{"compound": "(110) BaSr₄Ca₈ surface", "space_group": "C2/m", "system": "10.3 Å slab", "method": "HSE12", "work function [eV]": 2.65}